According to PET-OMat-S (machine-learned potential), wurtzite InSb [P63mc] (biaxial ε∥ = +2%, (11-20) plane) has a lowest optical-branch frequency at the BZ center (negative for an imaginary mode) of 31.17 cm^-1. According to PBE, rhombohedral Hf2Zr2N3 (hafnium zirconium nitride) [R3m] has an electronic DOS in a window of about ±0.2 eV centered on the Fermi energy of 0.653 states/eV per atom. According to PBEsol, trigonal CdZnTe2 (cadmium zinc telluride) [P3m1] (+3% (0001) biaxial strain, out-of-plane dimension fixed) has a lowest optical-branch frequency at the BZ center (negative for an imaginary mode) of 35.77 cm^-1. According to GW (G₀W₀@PBE), 2H-GaAs has a calculated energy band gap of 0.84 eV. Experiment gives GaAs (phase not stated) a band gap of 1.42 eV (approximate, undoped).